formula, system, method, remark, result
gaseous MoCl5, name: molybdenum pentachloride, ωB97M-V//ωB97X-D3(BJ), -, energy change of the cation on relaxation from the neutral geometry -0.11 eV; energy of the relaxed anion relative to the anion at the neutral geometry -0.38 eV
gaseous Ru(C6H6)(C4H6), name: (benzene)(butadiene)ruthenium, ωB97M-V//ωB97X-D3(BJ), -, energy change of the cation on relaxation from the neutral geometry -0.59 eV
gaseous AsOI, name: iodooxoarsenic, ωB97M-V//ωB97X-D3(BJ), -, energy change of the cation on relaxation from the neutral geometry -0.39 eV; energy of the relaxed anion relative to the anion at the neutral geometry -0.29 eV
gaseous W(C6H6)2, name: bis(benzene)tungsten, ωB97M-V//ωB97X-D3(BJ), -, energy change of the cation on relaxation from the neutral geometry 0.00 eV
gaseous TeOCl2, name: dichlorooxotellurium, ωB97M-V//ωB97X-D3(BJ), -, energy change of the cation on relaxation from the neutral geometry -0.36 eV; energy of the relaxed anion relative to the anion at the neutral geometry -1.86 eV
gaseous MgH(NH2), name: amidohydridomagnesium, ωB97M-V//ωB97X-D3(BJ), -, energy change of the cation on relaxation from the neutral geometry -0.28 eV
gaseous SiPh(OMe), name: methoxo(phenyl)silicon, ωB97M-V//ωB97X-D3(BJ), -, energy change of the cation on relaxation from the neutral geometry -0.48 eV; energy of the relaxed anion relative to the anion at the neutral geometry -0.10 eV
gaseous Ta(NtBu), name: (tert-butylimido)tantalum, ωB97M-V//ωB97X-D3(BJ), a ground state's spin is unsure; spin-contaminated, energy change of the cation on relaxation from the neutral geometry -0.06 eV
gaseous Y(iPr-fmd)2, "name: bis(N,N'-diisopropylformamidinato)yttrium", ωB97M-V//ωB97X-D3(BJ), -, energy change of the cation on relaxation from the neutral geometry -0.42 eV
gaseous Me2SO2, name: dimethyl sulfone, ωB97M-V//ωB97X-D3(BJ), -, energy change of the cation on relaxation from the neutral geometry -0.29 eV
gaseous SeOF4, name: tetrafluorooxoselenium, ωB97M-V//ωB97X-D3(BJ), -, energy change of the cation on relaxation from the neutral geometry -0.96 eV; energy of the relaxed anion relative to the anion at the neutral geometry -2.04 eV
gaseous InH3(CO), name: carbonyltrihydridoindium, ωB97M-V//ωB97X-D3(BJ), -, energy change of the cation on relaxation from the neutral geometry (cation consists of weakly bound fragments) -0.97 eV
gaseous Pd(CO)3, name: tricarbonylpalladium, ωB97M-V//ωB97X-D3(BJ), -, energy change of the cation on relaxation from the neutral geometry -1.01 eV; energy of the relaxed anion relative to the anion at the neutral geometry -0.10 eV
gaseous Si(tBu)Cl2, name: (tert-butyl)dichlorosilicon, ωB97M-V//ωB97X-D3(BJ), -, energy change of the cation on relaxation from the neutral geometry -1.06 eV; energy of the relaxed anion relative to the anion at the neutral geometry -0.87 eV
gaseous c-C3H6, name: cyclopropane, ωB97M-V//ωB97X-D3(BJ), -, energy change of the cation on relaxation from the neutral geometry -1.06 eV
gaseous Ni(PF3), name: (trifluorophosphine)nickel, ωB97M-V//ωB97X-D3(BJ), -, energy change of the cation on relaxation from the neutral geometry -0.66 eV; energy of the relaxed anion relative to the anion at the neutral geometry -0.12 eV